Computed values

1. three-coordinated Ge defect (2 × Ge, 1 × O neighbors) near the interface of Ge(001) with Al₂O₃, 0.3 Å into the Ge from interface 2, the lower (001) face of Ge against Al2O3, total charge +1, reaction: Ge-H + H on an anion → bare Ge + H2: HSE06 + transition-state theory with a kT/h prefactor (remark: one path at one site in one model; the atom ends bonded to another, not bare; not checked against measurements) log10 k_−1 (k_−1 in s⁻¹, reverse step, ZPE-corrected) at 125 °C 10.7, log10 k_−1 (k_−1 in s⁻¹, reverse step, ZPE-corrected) at 400 °C 11.8
2. amorphous phase of In-Ga-Zn-O with 3:1:2 cation stoichiometry, In atom (with a share of the trapped electrons; neighbours O at 2.08, 2.11, 2.24 and 2.27 Å; nearest metal In at 2.81 Å; 5.21 Å from the defect) at interstitial H (charge -1; as a hydroxyl; nearest metals In at 2.6 Å, In at 2.6 Å, Ga at 2.7 Å, Zn at 2.8 Å and In at 3.1 Å): LAK on r²SCAN geometries (remark: such values missed their lab check, which had only other elements; a learned potential made the glass; it may ionize in a larger cell; metals trap two of the electrons, and in HSE06 such forms are almost never as stable as charge +1) ¹¹⁵In NQCC (C_Q) 300 MHz, EFG asymmetry parameter η 0.68
3. Si(100)-(2×1), with one H on each dimer atom, reaction aniline → NHPh* + H* (by N-H scission, opening one of the surface's Si-Si bonds), 1.18 nm² cell, gas at 10 Pa: transition-state theory on HSE06-D3(BJ)//r²SCAN+rVV10 (remark: r2SCAN+rVV10 missed its lab check on sticking probabilities; the saddle covers only part of the step) Arrhenius activation energy Ea with the adsorbed state as initial state, T = 250 °C 1.02 eV, log10 of the rate constant from the adsorbed state in s⁻¹ at 250 °C 1.4, log10 of the backward rate constant (s⁻¹) at 250 °C 0.2, log10 of the site-normalized forward reaction rate in s⁻¹ at 250 °C, treating the reaction as irreversible -6.8
4. CCHC* on Rh(111): rev-vdW-DF2 sum of net atomic Bader charges over the adsorbate -0.60 e, ΔΦ upon adsorption (1 adsorbate per 1.01 nm²) -0.22 eV, highest unscaled harmonic adsorbate frequency ω_max 3041 cm^-1
5. amorphous In-Ga-Zn oxide (In:Ga:Zn = 10:1:1), O atom (bonded to 4 In; 2.81 Å from the defect) at interstitial H (charge -1; as H on metal; nearest metals In at 1.7 Å, In at 2.2 Å, Zn at 2.3 Å, Zn at 3.4 Å and In at 3.5 Å): LAK on r²SCAN geometries (remark: such values missed their lab check; a learned potential made the glass; usually not the lowest form at this charge; includes a lasting rearrangement of the glass) ¹⁷O C_Q 2.14 MHz
6. amorphous-phase Ga₂O₃, Ga atom (bonded to 5 O; to 4 O without the defect; 2.72 Å from the defect) at interstitial H (charge -1; as a hydroxyl; nearest metals Ga at 2.4 Å, Ga at 2.6 Å, Ga at 2.7 Å, Ga at 2.8 Å and Ga at 2.9 Å): HSE06 on r²SCAN geometries (remark: such values missed their lab check; a learned potential made the glass; metals trap two of the electrons, and in HSE06 such forms are almost never as stable as charge +1; includes a lasting rearrangement of the glass) ⁷¹Ga C_Q -15.3 MHz
7. an isolated pair of neutral Ar and Pb atoms, lowest electronic state found, relative to the separate atoms: scalar-relativistic CCSD(T) (remark: not checked against measurements; lacks spin-orbit coupling, which matters here) interatomic potential at 1 Å 183.2 eV, interatomic potential at 1.1 Å 124.2 eV, interatomic potential at 1.2 Å 85.44 eV, interatomic potential at 1.3 Å 59.23 eV, interatomic potential at 1.4 Å 41.19 eV, interatomic potential at 1.5 Å 28.68 eV
8. first intermediate in the aqueous cleavage of the Si-O bond of Si(OSiH3)2F-OSiH3 (a cluster model of SiO2) by HF with HCl, 3 further explicit waters, etchant at 1 mol/L, its parts already together, associative path; at this point: adduct: B3LYP-D4/C-PCM Si-O bond distance (bond to the leaving group) 1.653 Å